Computed values

r2SCAN+rVV10 gives Ga2Te2Se in Cc an energy of formation of -0.48 eV per atom.

r2SCAN+U gives the (201) Ca1 Co2 O4 surface in Pmmn (NM calculation) a surface energy of 1.64 J/m².